DFT results

According to r²SCAN+rVV10, monoclinic TiSnSe4 (C2/m, #12) has a reflectance at 450 nm of 31 %, a reflectance at 550 nm of 29 %, a reflectance at 633 nm of 37 % and a reflectance at 650 nm of 37 %.